* Mg4Se3S (space group P63mc): PET-OMat-S (machine-learned potential) energy of mixing ΔE_mix (reference states: MgSe and MgS, both in space group P63mc) 3.316 meV per atom